{"compound": "CaLa₂F₈", "space_group": "#12", "method": "DFT (r2SCAN)", "rms displacement at 298 K (F, a) [Å]": 0.117, "rms displacement at 298 K (F, b) [Å]": 0.099, "rms displacement at 298 K (F, c) [Å]": 0.112}
{"compound": "AuAl₅S₈", "space_group": "#216", "system": "evaluated at temperature T = 600 K", "method": "DFT (r2SCAN)", "cubic forces at classical thermal displacements percent of harmonic": 23, "four phonon percent of heat carrying phonons scattering": 17, "tunnelling percent of conductivity": 38}
{"compound": "CuPtPS₂", "space_group": "#36", "method": "r²SCAN with spin–orbit coupling", "remark": "The undoped crystal's own electrons and holes change the coefficient by 10 μV/K or more up to 10¹⁹ per cm³ at 300 K, up to 10¹⁹ at 600 K and up to 10²⁰ at 900 K, and the second set's often at heavier doping and lower temperature too. Those values, of which some even have their sign reversed, hang on the gap, and on giving electrons and holes the same relaxation time. r2SCAN usually makes a gap too narrow. HSE06 gives these bands a gap of 0.71 eV", "undoped Seebeck coefficient with scattering by density of states (300 K) [μV/K]": 36, "undoped Seebeck coefficient with scattering by density of states (600 K) [μV/K]": 113, "undoped Seebeck coefficient with scattering by density of states (900 K) [μV/K]": 102}
{"compound": "K₂Al₂Sb₂O₇", "space_group": "#164", "method": "DFT (r2SCAN)", "highest polar longitudinal frequency [cm-1]": 1021}
{"compound": "TlBa₂NbO₆", "space_group": "#87", "method": "DFT (r2SCAN)", "mean on site force constant (Tl) [N/m]": 231, "mean on site force constant (Ba) [N/m]": 89, "mean on site force constant (Nb) [N/m]": 414, "mean on site force constant (O) [N/m]": 146}
{"compound": "double perovskite Ba₂SmSbO₆", "system": "CB electrons", "method": "hybrid DFT (HSE06)", "highest power factor over relaxation time (300 K) [×10¹⁰ W/(m K² s)]": 9.7, "highest power factor over relaxation time (600 K) [×10¹⁰ W/(m K² s)]": 32, "highest power factor over relaxation time (900 K) [×10¹⁰ W/(m K² s)]": 59}
{"compound": "perovskite LiNiH₃", "system": "positive charge carriers (holes)", "method": "r²SCAN with spin–orbit coupling", "remark": "The undoped crystal's own electrons and holes change the coefficient by 10 μV/K or more up to 10²¹ per cm³ at 300 K, up to 10²¹ at 600 K and up to 10²¹ at 900 K, and the second set's often at heavier doping and lower temperature too. Those values, of which some even have their sign reversed, hang on the overlap, and on giving electrons and holes the same relaxation time. r2SCAN can close a real gap. HSE06 gives these bands no gap", "Seebeck coefficient at 900 K (doping 1e+18 per cm³) [μV/K]": -5, "Seebeck coefficient at 900 K (doping 1e+19 per cm³) [μV/K]": -5, "Seebeck coefficient at 900 K (doping 1e+20 per cm³) [μV/K]": -5, "Seebeck coefficient at 900 K (doping 1e+21 per cm³) [μV/K]": -6}
{"compound": "LaPtAuGa₂", "space_group": "#129", "method": "PBEsol with spin–orbit coupling", "resistivity at 300 K (a) [μΩ cm]": 39, "resistivity at 300 K (c) [μΩ cm]": 180}
{"compound": "BiB₂O₄F", "space_group": "#145", "method": "DFT (r2SCAN)", "mean on site force constant (Bi) [N/m]": 205, "mean on site force constant (B) [N/m]": 502, "mean on site force constant (O) [N/m]": 362, "mean on site force constant (F) [N/m]": 175}
{"compound": "Mn₂Co₃Ga", "space_group": "#164", "method": "DFT (r2SCAN)", "mean on site force constant (Mn) [N/m]": 190, "mean on site force constant (Co) [N/m]": 173, "mean on site force constant (Ga) [N/m]": 165}
{"compound": "MoSeCl₃", "space_group": "#15", "method": "r²SCAN+U+rVV10", "highest phonon frequency [cm-1]": 358, "highest longitudinal phonon frequency at gamma [cm-1]": 358, "mean phonon frequency [cm-1]": 186, "Debye temperature of the mean phonon frequency [K]": 357, "widest phonon gap [cm-1]": 27, "zero point energy [meV/atom]": 34.6}
{"compound": "tetragonal spinel LiZnNbO4", "space_group": "P4322", "system": "at 300 K", "method": "DFT (r2SCAN)", "lattice thermal conductivity [W/(m K)]": 5.1, "isotopically pure lattice thermal conductivity [W/(m K)]": 5.1, "lattice thermal conductivity in 100 nm grains [W/(m K)]": 3.1, "lattice thermal diffusivity [mm²/s]": 1.8, "isochoric heat capacity [MJ/(m³ K)]": 2.87, "heat capacity weighted anharmonic linewidth percent of frequency": 3.5}